First-principles data

hafnium niobium carbide (HfNbC) [No. 31] by r2SCAN -> distance between the nearest niobium and carbon atoms 2.20 Å, distance between the nearest hafnium and carbon atoms 2.26 Å
strontium platinum silicide (SrPt4Si4) [No. 97] by r2SCAN -> distance between the nearest platinum and silicon atoms 2.43 Å, distance between the nearest strontium and platinum atoms 3.31 Å
KCu7CdO2(SeO3)2Cl9 [No. 12] by r2SCAN -> distance between the nearest oxygen and selenium atoms 1.70 Å, distance between the nearest copper and oxygen atoms 1.89 Å, distance between the nearest copper and chlorine atoms 2.42 Å, distance between the nearest cadmium and chlorine atoms 2.59 Å, distance between the nearest potassium and chlorine atoms 3.15 Å
lanthanum iron arsenide (LaFeAs2) [No. 51] by r2SCAN -> distance between the nearest iron and arsenic atoms 2.51 Å, first-neighbor distance r(As–As) 2.59 Å, distance between the nearest lanthanum and arsenic atoms 3.08 Å
Ba4GeAs4 [No. 218] by r²SCAN+rVV10 -> distance between the nearest germanium and arsenic atoms 2.47 Å, distance between the nearest barium and germanium atoms 3.32 Å
Mg-Cu compound Mg4Cu3 [No. 139] by r2SCAN -> first-neighbor distance r(Cu–Cu) 2.50 Å, distance between the nearest magnesium and copper atoms 2.69 Å
ordered K0.75Na0.25H [No. 65] by r2SCAN -> distance between the nearest sodium and hydrogen atoms 2.59 Å, distance between the nearest potassium and hydrogen atoms 2.73 Å
Rb2WBr4Cl2 [C2/m] by r²SCAN+U+rVV10 -> distance between the nearest tungsten and chlorine atoms 2.37 Å, distance between the nearest tungsten and bromine atoms 2.57 Å, distance between the nearest rubidium and chlorine atoms 3.40 Å
Mg-Ag-Ga compound MgAg2Ga4 [No. 44] by r2SCAN -> first-neighbor distance r(Ga–Ga) 2.56 Å, first-neighbor distance r(Ag–Ag) 2.73 Å, distance between the nearest magnesium and silver atoms 2.83 Å
Y-Co-Cu compound YCo2Cu [No. 160] by r2SCAN -> first-neighbor distance r(Co–Co) 2.30 Å, distance between the nearest cobalt and copper atoms 2.42 Å, distance between the nearest yttrium and cobalt atoms 2.83 Å
LiPdAu2O4 [C2/m] by r2SCAN -> distance between the nearest gold and oxygen atoms 1.96 Å, distance between the nearest palladium and oxygen atoms 2.00 Å, distance between the nearest lithium and oxygen atoms 2.01 Å
Ca-Ni compound Ca5Ni [No. 62] by r2SCAN -> distance between the nearest calcium and nickel atoms 2.83 Å
NaRe2O2F6 [No. 12] by r2SCAN -> distance between the nearest rhenium and oxygen atoms 1.85 Å, distance between the nearest rhenium and fluorine atoms 1.90 Å, distance between the nearest sodium and fluorine atoms 2.22 Å
rubidium silver magnesium chloride (Rb3AgMg2Cl9) [No. 164] by r²SCAN+rVV10 -> distance between the nearest magnesium and chlorine atoms 2.47 Å, distance between the nearest silver and chlorine atoms 2.57 Å, distance between the nearest rubidium and chlorine atoms 3.51 Å
ZrPS [No. 71] by r2SCAN -> first-neighbor distance r(P–P) 2.23 Å, distance between the nearest zirconium and sulfur atoms 2.61 Å
La-Pd-Ga compound LaPd2Ga [No. 166] by r2SCAN -> distance between the nearest palladium and gallium atoms 2.62 Å, distance between the nearest lanthanum and palladium atoms 3.08 Å